DFT results

| Crystal | Space group | Case | observed | Functional | Computed band gap [eV] |
|---|---|---|---|---|---|
| HfGeO4 (hafnium germanate) | No. 65 | - | - | LDA | 1.63 |
| rock-salt zirconium mononitride | No. 225 | (001) surface, film thickness 4.6 Å | bulk ZrN (NaCl type, Fm-3m): band gap = 0 eV (a metal, no gap) | optB88-vdW | 0.00 |
| ThGe2 (thorium digermanide) | No. 141 | (110) surface, film thickness 4.3 Å | - | PBEsol | 0.00 |
| ZnO (zinc(II) oxide) | - | (10-10) surface, film thickness 11.4 Å | bulk ZnO (P63mc): band gap = 3.2 eV (bulk) | HSE06 | 2.45 |
| ZrPtSn | F-43m | (110) surface, 11.3 Å film | - | r²SCAN+D3(BJ) | 0.00 |
| Si (silicon) | - | - | band gap = 1.11 eV (300 K) | revPBE | 0.63 |
| Sn2GeSiO8 | No. 35 | (010) surface, film thickness 9.6 Å | - | RPBE | 0.33 |
| PtPdSi2 | No. 6 | - | - | AM05 | 0.00 |